Simulation summary

transition-state theory on RPBE gives one W adatom on strained Al(111) (εxx = εyy = +1.5%) (remark: not checked against measurements; the prefactor is assumed, and may be tenfold off) a single-path hopping rate in the most favorable direction at 25 °C of 22000 s⁻¹, a single-path hopping rate in the most favorable direction at 100 °C of 1.4e+06 s⁻¹, a single-path hopping rate in the most favorable direction at 250 °C of 1.7e+08 s⁻¹ and a single-path hopping rate in the most favorable direction at 400 °C of 2.5e+09 s⁻¹.